{"formula": "W3TaSSe7", "sg": "Pm, monoclinic", "case": "neutral V_Se (site 1 of 7), supercell size: 24 atoms", "xc": "r2SCAN+rVV10", "average nearest-neighbor outward relaxation at the defect site [angstrom]": -0.071, "maximum displacement of a host atom from its unrelaxed position [angstrom]": 0.101}